| Compound | Theory | Remark | Shortest bond from adsorbate Si to surface Rh [Å] | Shortest bond from adsorbate H to surface Rh [Å] | Longest Si-H bond length within the adsorbate [Å] | Si-Si bond length within the adsorbate [Å] |
|---|---|---|---|---|---|---|
| Rh(211) with adsorbed SiH3SiH2 | rev-vdW-DF2 | some starts fell apart, so it may be short-lived | 2.31 | 1.65 | 1.89 | 2.34 |